[r²SCAN] grain-boundary O in fcc Cu, S11 (332)[1-10] symmetric tilt boundary, solute at its minimum-energy site, area per solute 1.20 nm²: nearest Cu neighbour distance from the O solute = 2.07 angstrom, Bader partial charge of the O impurity atom = -1.12 e, Voronoi polyhedral volume of the O solute atom = 8.9 Å³